The reaction O-H* + Hf(NMe2)4 → O-Hf(NMe2)3* + HNMe2 (Hf(NMe2)4 = tetrakis(dimethylamido)hafnium) at a full inhibitor layer of methanethiol (bound by MeSH + OH* → CH3S* + H2O; 3.3 per nm²) on a-HfO2 with an OH site density of 6.7 sites/nm² (1.19 nm² slab cell, gas phase at 10 Pa) was studied in transition-state theory on optB88-vdW//r²SCAN+rVV10 (remark: not checked against measurements; from a constrained structure, not a true saddle; one patch of a glass that a learned potential made; with estimated vibrations), where its base-10 logarithm of the per-site net rate in s⁻¹ at 150 °C, assuming no competing reactions equals 4.1, its base-10 logarithm of the per-site net rate in s⁻¹ at 250 °C, assuming no competing reactions equals 4.1 and its base-10 logarithm of the per-site net rate in s⁻¹ at 350 °C, assuming no competing reactions equals 4.0.
The reaction RuO4 → RuO4* (in which the surface's Si-N bond parts) at a full inhibitor layer of methanesulfonic acid (bound by MeSO3H + NH2* → CH3SO3* + NH3; 3.4 per nm²) on non-crystalline Si3N4 with 4.3 surface NH2 and 4.3 surface NH per square nanometer (1.16 nm² slab cell, gas phase at 10 Pa) was studied in transition-state theory on optB88-vdW//r²SCAN+rVV10 (remark: not checked against measurements; a structure isn't fully relaxed; from a constrained structure, not a true saddle; its edge-sharing tetrahedra may be unusually reactive; its electronic state is in doubt; one patch of a glass that a learned potential made; other bonds change too; the final products' energy is unknown; the slab has a lower form; with estimated vibrations), where its base-10 logarithm of the per-site net rate in s⁻¹ at 150 °C, assuming no competing reactions equals -61.2, its base-10 logarithm of the per-site net rate in s⁻¹ at 250 °C, assuming no competing reactions equals -49.3 and its base-10 logarithm of the per-site net rate in s⁻¹ at 350 °C, assuming no competing reactions equals -41.3.
Within transition-state theory on optB88-vdW//r²SCAN+rVV10, the reaction O-H* + Hf(NMe2)4 → O-Hf(NMe2)3* + HNMe2 (Hf(NMe2)4 = tetrakis(dimethylamido)hafnium) at a full inhibitor layer of bis(dimethylamino)dimethylsilane (bound by SiMe2(NMe2)2 + H* → SiC4H12N* + C2H7N; 2.1 per nm²), less one molecule per cell, on a-SiO2 with an OH site density of 4.1 sites/nm² (1.45 nm² slab cell, gas phase at 10 Pa) (remark: not checked against measurements; from a constrained structure, not a true saddle; one patch of a glass that a learned potential made; the reference layer relaxed to a lower form; the slab has a lower form; with estimated vibrations) is found to have a base-10 logarithm of the per-site net rate in s⁻¹ at 150 °C, assuming no competing reactions of 4.0, a base-10 logarithm of the per-site net rate in s⁻¹ at 250 °C, assuming no competing reactions of 2.6 and a base-10 logarithm of the per-site net rate in s⁻¹ at 350 °C, assuming no competing reactions of 1.3.
Within transition-state theory on rev-vdW-DF2//r²SCAN+rVV10, the reaction [C5H7O2]* + Hf(OtBu)4 → OtBu* + [C5H7O2]Hf(OtBu)3* (Hf(OtBu)4 = tetrakis(tert-butoxo)hafnium) at a full inhibitor layer of acetylacetone (enol) (bound by Hacac → C5H7O2* + ½ H2; 2.7 per nm²) on bare W(110) (1.48 nm² cell, gas at 10 Pa) (remark: not checked against measurements; from a constrained structure, not a true saddle; the final products' energy is unknown; with estimated vibrations) is found to have a base-10 logarithm of the per-site net rate in s⁻¹ at 150 °C, assuming no competing reactions of -67.6, a base-10 logarithm of the per-site net rate in s⁻¹ at 250 °C, assuming no competing reactions of -56.1 and a base-10 logarithm of the per-site net rate in s⁻¹ at 350 °C, assuming no competing reactions of -48.3.
Within transition-state theory on r²SCAN+rVV10, the reaction O-H* + MoO2Cl2 → O-MoO2Cl* + HCl at a full inhibitor layer of benzotriazole (bound by benzotriazole + OH* → C6H4N3* + H2O; 3.6 per nm²), less one molecule per cell, on amorphous Al2O3 with 7.2 OH per nm² (1.11 nm² cell, gas at 10 Pa) (remark: not checked against measurements; one patch of a glass that a learned potential made; the slab has a lower form; with estimated vibrations) is found to have a base-10 logarithm of the per-site net rate in s⁻¹ at 250 °C, assuming no competing reactions of 2.2, a base-10 logarithm of the per-site net rate in s⁻¹ at 400 °C, assuming no competing reactions of 1.4 and a base-10 logarithm of the per-site net rate in s⁻¹ at 550 °C, assuming no competing reactions of 1.0.
Within transition-state theory on optB88-vdW//r²SCAN+rVV10, the reaction HfCp(NMe2)3 → Hf(C5H5)(NMe2)2* + NMe2* (HfCp(NMe2)3 = (cyclopentadienyl)tris(dimethylamido)hafnium) at a full inhibitor layer of benzenethiol (bound by PhSH → C6H5S* + ½ H2; 5.4 per nm²), less one molecule per cell, on bare Cu(111) (1.48 nm² cell, gas at 10 Pa) (remark: not checked against measurements; a surface atom is drawn up, over an unknown barrier; from a constrained structure, not a true saddle; the final products' energy is unknown; the inhibitors move aside, over an unknown barrier; with estimated vibrations) is found to have a base-10 logarithm of the per-site net rate in s⁻¹ at 150 °C, assuming no competing reactions of -37.5, a base-10 logarithm of the per-site net rate in s⁻¹ at 250 °C, assuming no competing reactions of -31.4 and a base-10 logarithm of the per-site net rate in s⁻¹ at 350 °C, assuming no competing reactions of -27.2.
Within transition-state theory on r²SCAN+rVV10, the reaction RuO4 → RuO3* + O* at a full inhibitor layer of iodoethane (bound by EtI → C2H4* + I* + ½ H2; 2.5 per nm²), less one molecule per cell, on clean Ru(0001) surface (1.57 nm² slab cell, gas phase at 10 Pa) (remark: not checked against measurements; with estimated vibrations) is found to have a base-10 logarithm of the per-site net rate in s⁻¹ at 150 °C, assuming no competing reactions of 4.3, a base-10 logarithm of the per-site net rate in s⁻¹ at 250 °C, assuming no competing reactions of 4.3 and a base-10 logarithm of the per-site net rate in s⁻¹ at 350 °C, assuming no competing reactions of 4.2.
The reaction MoO2(acac)2 → MoO(acac)2* + O* (MoO2(acac)2 = bis(acetylacetonato)dioxomolybdenum) at a full inhibitor layer of butanethiol (bound by BuSH → C4H9S* + ½ H2; 5.9 per nm²), less one molecule per cell, on clean Mo(110) surface (1.54 nm² slab cell, gas phase at 10 Pa) was studied in transition-state theory on rev-vdW-DF2//r²SCAN+rVV10 (remark: not checked against measurements; from a constrained structure, not a true saddle; the inhibitors move aside, over an unknown barrier; the top may be a constrained point on the way into the layer; with estimated vibrations), where its base-10 logarithm of the per-site net rate in s⁻¹ at 150 °C, assuming no competing reactions equals -27.7, its base-10 logarithm of the per-site net rate in s⁻¹ at 250 °C, assuming no competing reactions equals -22.9 and its base-10 logarithm of the per-site net rate in s⁻¹ at 350 °C, assuming no competing reactions equals -19.7.
The reaction O-H* + Ru(acac)2(CO)2 → O-Ru(acac)(CO)2* + Hacac (Ru(acac)2(CO)2 = bis(acetylacetonato)dicarbonylruthenium) on Cu2O(100) with 5.6 bridging OH per nm² (a model of copper's native oxide) (1.43 nm² cell, gas at 10 Pa) was studied in transition-state theory on rev-vdW-DF2//r²SCAN+rVV10 (remark: this method missed its lab check on sticking probabilities; a higher saddle may lie on the way; an unconfirmed saddle; from a constrained structure, not a true saddle), where its base-10 logarithm of the per-site net rate in s⁻¹ at 150 °C, assuming no competing reactions equals -8.9, its base-10 logarithm of the per-site net rate in s⁻¹ at 250 °C, assuming no competing reactions equals -8.0, its base-10 logarithm of the per-site net rate in s⁻¹ at 350 °C, assuming no competing reactions equals -7.3 and its base-10 logarithm of the per-site net rate in s⁻¹ at 450 °C, assuming no competing reactions equals -6.8.
The reaction [C4H9S]* + MoCl5 → Cl* + [C4H9S]MoCl4 at a full inhibitor layer of butanethiol (bound by BuSH + OH* → C4H9S* + H2O; 3.0 per nm²), less one molecule per cell, on hydroxylated m-ZrO2(-111) with 4.5 × 10¹⁴ bridging OH/cm² (1.33 nm² slab cell, gas phase at 10 Pa) was studied in transition-state theory on HSE06-D3(BJ)//r²SCAN+rVV10 (remark: not checked against measurements; in the adsorbed product the ligand only bridges to the surface; no saddle was found; the products lie above the transition state; with estimated vibrations), where its base-10 logarithm of the per-site net rate in s⁻¹ at 250 °C, assuming no competing reactions equals -0.8, its base-10 logarithm of the per-site net rate in s⁻¹ at 400 °C, assuming no competing reactions equals 3.0 and its base-10 logarithm of the per-site net rate in s⁻¹ at 550 °C, assuming no competing reactions equals 4.0.
The reaction MoCp2H2 → MoH2(C5H5)* + C5H5* (MoCp2H2 = bis(cyclopentadienyl)dihydridomolybdenum) at a full inhibitor layer of acetic acid (bound by AcOH → C2H3O2* + ½ H2; 5.6 per nm²) on bare TiN(100) (1.78 nm² cell, gas at 10 Pa) was studied in transition-state theory on optB88-vdW//r²SCAN+rVV10 (remark: not checked against measurements; from a constrained structure, not a true saddle; the final products' energy is unknown; with estimated vibrations), where its base-10 logarithm of the per-site net rate in s⁻¹ at 150 °C, assuming no competing reactions equals -49.5, its base-10 logarithm of the per-site net rate in s⁻¹ at 250 °C, assuming no competing reactions equals -40.2 and its base-10 logarithm of the per-site net rate in s⁻¹ at 350 °C, assuming no competing reactions equals -33.8.